Simulation summary

formula & space group & system & theory & remark & result \\
\hline
vacuum-separated ZrO2 (110) slab containing 12 cation planes and constructed from the cubic structure (space group Fm-3m) & - & clean surface, symmetry-constrained & r2SCAN+rVV10 & this method missed its lab check; keeps its phase only while its symmetry is held & relative change in interlayer spacing from the bulk value for cation layers 1 and 2 (layer 1 at the surface, mean of the two faces) -23.4 %; relative change in interlayer spacing from the bulk value for cation layers 2 and 3 (layer 1 at the surface, mean of the two faces) 15.9 %; relative change in interlayer spacing from the bulk value for cation layers 3 and 4 (layer 1 at the surface, mean of the two faces) -8.0 %; relative change in interlayer spacing from the bulk value for cation layers 4 and 5 (layer 1 at the surface, mean of the two faces) 5.2 %; relative change in interlayer spacing from the bulk value for cation layers 5 and 6 (layer 1 at the surface, mean of the two faces) -3.3 %; relative change in interlayer spacing from the bulk value for cation layers 6 and 7 (layer 1 at the surface, mean of the two faces) 3.0 % \\
acetylacetonate detachment step Al(C5H7O2)I* → AlI* + C5H7O2* on NiAl(110) (Al/Ni-terminated) & - & acac: acetylacetonate & harmonic transition-state theory on RPBE//rev-vdW-DF2 & - & log10(k1/s⁻¹), forward step, T = 200 °C -0.8; log10(k1/s⁻¹), forward step, T = 300 °C 1.4; log10(k1/s⁻¹), forward step, T = 400 °C 3.0; base-10 logarithm of the per-site reverse rate constant in s⁻¹ at 300 °C and unit coverages 9.2 \\
gas-phase dissociative ionization e⁻ + SiMeBr → SiBr + CH3⁺ + 2 e⁻ & - & - & PBE0-D3(BJ)//ωB97X-D3(BJ) & not checked against measurements & thermodynamic threshold (T = 0 K) 12.99 eV \\
clean ruthenium (0001) surface & - & tricarbonyl(2,3-dimethylbutadiene)ruthenium adsorbed on a full inhibitor layer of acetylacetone (enol) (bound by Hacac → C5H7O2* + ½ H2; 2.5 per nm²), less one molecule per cell,, supercell area 1.57 nm², p_gas = 10 Pa & transition-state theory on r2SCAN+rVV10 & not checked against measurements; it binds more strongly between the inhibitors; the inhibitors move aside, over an unknown barrier; with estimated vibrations & log10 of the fractional coverage of physisorbed or chemisorbed intact molecules in equilibrium with the gas at 250 °C, not counting reactions -6.0 \\
lone lithium atom on a free-standing one-layer 1H-WSe2 membrane with one vacant Se column (two Se atoms missing) & - & saddle-point geometry for through-sheet diffusion & r2SCAN+rVV10 & the path crosses beside the opening & deformation energy of the sheet 1.80 eV \\
MoO2Cl2* → MoOCl2* + O* on Mo(110) already carrying 5.3 × 10¹⁴ H adatoms/cm² & - & surface cell area 1.12 nm² & optB88-vdW//rev-vdW-DF2 & the same calculation in rev-vdW-DF2 missed its lab check on clean surfaces' barriers; it may split as it lands & activation energy from the adsorbed reactant 0.30 eV \\
methylated amorphous SiO2 with 2.8 × 10¹⁴ Si-CH3/cm² and 1.4 × 10¹⁴ OH/cm² (SiOCH model) & - & MoCl5 adsorbed on a full inhibitor layer of bis(dimethylamino)dimethylsilane (bound by SiMe2(NMe2)2 + H* → SiC4H12N* + C2H7N; 0.7 per nm²), 1.45 nm² supercell & transition-state theory on rev-vdW-DF2//r2SCAN+rVV10 & not checked against measurements; one patch of a glass that a learned potential made; the adsorbed precursor is ionized, so this holds only at about one per cell; the slab may have a lower form; with estimated vibrations & Arrhenius activation energy of molecular desorption at 400 °C 0.60 eV; base-10 logarithm of the rate constant for desorption of the intact molecule in s⁻¹ at 250 °C 10.7; base-10 logarithm of the rate constant for desorption of the intact molecule in s⁻¹ at 400 °C 12.0; base-10 logarithm of the rate constant for desorption of the intact molecule in s⁻¹ at 550 °C 12.8 \\
thermal ALD of Al3Sc on Al/Sc-terminated Al3Sc(111) from Sc(Me-amd)Cp2, then AlI3, then H2 & - & doses: 10 Pa for 2 s then 100 Pa for 10 s then 100 Pa for 10 s, with 5 s purges, Me-amd: N,N'-dimethylacetamidinate & a mean-field microkinetic model on RPBE//rev-vdW-DF2 (worse than guessing on published processes) & this model missed its lab check; the model has no sink for the precursor's carbon, so any that stays limits growth; saturation is unsure, as dense layers rebuild the surface; etching; that may be false, as this functional puts deposition too far uphill; the amount may depend on the film's assumed reach & net areal density of Al atoms added per cycle at 300 °C -11 atoms/nm²; net areal density of Sc atoms added per cycle at 300 °C -3.8 atoms/nm²; net areal density of Al atoms added per cycle at 400 °C -11 atoms/nm²; net areal density of Sc atoms added per cycle at 400 °C -3.8 atoms/nm² \\
tetragonal (P42/nmc) phase of HfO2 doped with Ni on 3.12% of cation sites, with 1.56% of the O sites vacant for charge compensation & - & σ = 0, single SQS configuration, Hf31NiO63 & PBEsol & not checked against measurements; the tetragonal cell is distorted, and is tetragonal only on average; the cell is held, and may deform if free & ⟨ε∞⟩ 5.18 \\
Si & - & carbon-carbon pair (C_Si–C_i), spin-1 defect with charge 0, near-D2d geometry & r2SCAN on HSE06 geometries & - & total spin-up minus spin-down population of the C atoms 1.21 electrons; total spin-up minus spin-down population of the Si atoms 0.79 electrons \\
InGaZnO4 & P2/m & chromium incorporated on the gallium sublattice (Cr_Ga), cation-ordered phase, lowest-total-energy configuration at each defect charge & HSE06 & not checked against measurements & relaxation volume ΔV_rel of the +2 charge state, Fermi energy at the valence band edge 4.7 Å3; relaxation volume in charge state +2 with the Fermi level at the conduction band minimum 12.1 Å3 \\
Rh & Fm-3m & suspended (100)-oriented film, 0.19 nm in thickness,, 1 ML thick & PBEsol on rescaled r2SCAN geometries & - & maximum atomic magnetic moment 1.32 μ_B; sum of local magnetic moments per 1-atom cell 1.32 μ_B \\
the gas-phase reaction MoO2Br2 + Si(OH)(CH3)(OSiH3)2 → MoO2(OSi(CH3)(OSiH3)2)Br + HBr & - & second reactant: a molecular model of a silanol beside a methyl; surface modeled: a low-k organosilicate & ωB97X-D3(BJ) & - & entropy of activation at 298 K and 1 bar (singlet pathway, from separated reactants) -219.0 J/(mol K); ΔZPE‡ (singlet, relative to separated reactants) -7.4 kJ/mol \\
Cu & Fm-3m & suspended (111)-oriented film, 1.24 nm in thickness,, thickness: 6 atomic layers, adsorbate: O (ordered, top side only), coverage: 9 atoms/nm² & PBEsol on rescaled r2SCAN geometries & this method missed its lab check on elements' work functions & electron work function W, mean of the top and bottom sides 5.74 eV \\
gaseous NF & - & name: nitrogen monofluoride & ωB97X-D3(BJ) & - & net atomic charge of nitrogen in the Hirshfeld scheme 0.00 e; net atomic charge of fluorine in the Hirshfeld scheme 0.00 e; net Hirshfeld spin population at the N site 1.71; net Hirshfeld spin population at the F site 0.29 \\
[Cd(C3H3N2)(H2O)5]⁺ cation in water & - & octahedral, singlet, ligand bound by 1 ring N; ligand, in any protonation state: pyrazole & ωB97M-V/SMD//B3LYP-D4 with no outer waters & - & intrinsic atomic orbital (IAO) charge of the Cd atom 1.56 e; intrinsic atomic orbital charge on the pyrazole ligand -0.73 e; mean net charge per inner-sphere water molecule in the intrinsic atomic orbital basis 0.03 e; max q_IAO(H) 0.431 e \\
free pair of neutral platinum and bismuth atoms & - & most stable electronic state found, E = 0 for the dissociated atoms & scalar-relativistic Hartree-Fock & not checked against measurements & interatomic potential energy U(r) at r = 1 Å 404.7 eV; interatomic potential energy U(r) at r = 1.1 Å 261.4 eV \\
Na3B20 & Cmmm & after r2SCAN structural relaxation, unit cell with c < a < b & HSE06 + Boltzmann transport with a constant mean free path & not checked against measurements & three-axis-averaged transverse orbital Δρ/ρ(0) at Bℓ = 100 T nm (ℓ the mean free path) 1.8 %; three-axis-averaged transverse orbital Δρ/ρ(0) at Bℓ = 1000 T nm (ℓ the mean free path) 47 %; longitudinal Lorentz-force magnetoresistance Δρ/ρ0 (three-axis mean, B × mean free path = 100 T nm) 0.49 %; longitudinal Lorentz-force magnetoresistance Δρ/ρ0 (three-axis mean, B × mean free path = 1000 T nm) 9.6 % \\
SiC & F-43m & H in an interstitial site at the intrinsic (111) stacking fault, charge state +1, relative to its most stable bulk site on the lower-energy side of the polar fault & r2SCAN (VASP) & not checked against measurements; uncertain by about 0.01 eV from the potential step across the fault & site energy at 11.0 Å from the fault center toward the anion face, next to 1 C 0.245 eV \\
β-Ga2O3 & C2/m & aluminum at an interstitial site (Al_i), at the energy minimum of the migration path & PBEsol & a rival form or path lies close; not checked against measurements & relaxation volume ΔV_rel of the +3 charge state, Fermi energy at the valence band edge 11.9 Å3; relaxation volume in charge state +3 with the Fermi level at the conduction band minimum 33.8 Å3 \\
wurtzite Al0.67Sc0.33N with C on 4.17% of the anion sites and O on 4.17% of the anion sites & - & stress-free, one quasi-random Al32Sc16C2N44O2 cell & LDA & not checked against measurements & a lattice parameter 3.259 angstrom; cell parameter c 4.880 angstrom \\
NiSi2 & Fm-3m & exactly stoichiometric & PBEsol + transition-state theory with r2SCAN vibrations & the same calculation in r2SCAN missed its lab check on diffusion in compounds; which defect holds an off-stoichiometry is unsure; leaves out a mechanism that could be faster & diffusion activation energy Q of Ni for net transport, not tracer diffusion, at 300 °C 2.99 eV; log₁₀ of the Ni diffusivity for net mass transport (not the tracer diffusivity) in cm²/s at 100 °C -39.1; log₁₀ of the Ni diffusivity for net mass transport (not the tracer diffusivity) in cm²/s at 300 °C -25.1; log₁₀ of the Ni diffusivity for net mass transport (not the tracer diffusivity) in cm²/s at 400 °C -21.2 \\
La2CCl & R-3m & - & PBEsol & - & unit-cell parameter a referred to hexagonal axes 3.811 angstrom; c-axis length of the hexagonal unit cell 21.636 angstrom \\
gas-phase reaction Si(CH3)3(OCH3) + SiH(NH2)3 → SiH(CH3)3 + Si(NH2)3(OCH3) & - & second reactant: a molecular model of a hydride on nitride; surface modeled: silicon nitride & ωB97X-D3(BJ) & - & ΔS_rxn at 298 K and 1 bar -4.7 J/(mol K); zero-point energy difference (products minus reactants) 0.4 kJ/mol \\
the third intermediate in the aqueous cleavage of the Si-O bond of SiF3-OSi(OH)2F (a cluster model of SiO2) by HF2⁻ & - & 3 further explicit waters, etchant at 1 mol/L, associative path; at this point: adduct & B3LYP-D4/C-PCM & - & d(Si–O) for the bond to the leaving group 1.925 angstrom \\
Ni2Al3 & P-3m1 & O migration by the interstitial mechanism, in the slowest direction, along [001] & r2SCAN+rVV10 + harmonic transition-state theory on rescaled r2SCAN geometries and vibrations & not checked against measurements; a lower path may have been missed; reaching this path from the most stable site may cost more & common logarithm of the diffusion constant in m² s⁻¹ at 100 °C -52.5; common logarithm of the diffusion constant in m² s⁻¹ at 400 °C -31.9; common logarithm of the diffusion constant in m² s⁻¹ at 800 °C -22.4; apparent activation energy of the diffusion coefficient at 400 °C 3.42 eV; base-10 logarithm of the Arrhenius prefactor for diffusion in m²/s at 400 °C -6.3 \\
an O vacancy near the interface of monoclinic HfO2(001) on amorphous SiO2 & - & 4.8 Å into the amorphous SiO2 from interface 1, at a site bonded to 2 Si & HISS & one site in one model; a metastable level in HSE06; the same calculation in HSE06 missed its lab check & +2/+1 transition energy with respect to the valence-band top of monoclinic HfO2 2.44 eV; +1/0 transition energy with respect to the valence-band top of monoclinic HfO2 1.74 eV \\
sinoite (Si2N2O) & - & fluorine-nitrogen pair (F_O–N_O), charge 0, Cs symmetry, local vibrational mode: the highest of 2, an asymmetric Si-N-Si stretch & r2SCAN & its lab check passed, but had no case like this & harmonic ¹⁴N → ¹⁵N isotope shift for the defect N atom -33.5 1/cm \\
gas-phase fragmentation of the S2Cl2⁻ anion to Cl⁻ and neutral SSCl & - & parent molecule: disulfur dichloride & ωB97M-V//ωB97X-D3(BJ) & not checked against measurements & 0 K dissociation energy 0.61 eV \\
gaseous ZrS⁺ & - & doublet, cation of: zirconium monosulfide & ωB97X-D3(BJ) & - & net atomic charge of zirconium in the Hirshfeld scheme 1.17 e; net atomic charge of sulfur in the Hirshfeld scheme -0.17 e; net Hirshfeld spin population at the Zr site 1.06; net Hirshfeld spin population at the S site -0.06 \\
gaseous NO3⁻ & - & singlet, anion of: the neutral radical of the nitrato ligand & ωB97X-D3(BJ) & - & zero-point vibrational energy 0.393 eV \\
hydroxylated α-Al2O3(0001), with 15.3 bridging OH per nm² & - & band of the Mo-O stretch of O bonded to Al and Mo (one mode per cell) at the reacting site before the step O-MoF5* + H2O → O-MoF4(OH)* + HF (earlier: MoF6 binds at O-H and loses F as HF), 1.4 nm² cell & PBEsol & - & average interatomic distance in the bonds that stretch 1.763 angstrom \\